Calculated properties

a-SiO2 (4.1 OH/nm²), bis(acetylacetonato)dicarbonylruthenium adsorbed on a full inhibitor layer of acetic acid (bound by AcOH + OH* → C2H3O2* + H2O; 3.4 per nm²), 1.45 nm² cell
functional: optB88-vdW//r2SCAN+rVV10
remark: not checked against measurements; crowded by its periodic images; one patch of a glass that a learned potential made; the slab has a lower form
molecular ΔE_ads (negative for binding): -1.41 eV

one N atom replacing one O atom in a-InGaZnO4, at an O site originally bonded to Zn at 1.91 Å, In at 2.09 Å, In at 2.18 Å, In at 2.27 Å
functional: HSE06
remark: a learned potential made the glass; not checked against measurements, and a related check on crystals missed; a single hole may be bound too weakly; one site in one model
U_eff: 0.54 eV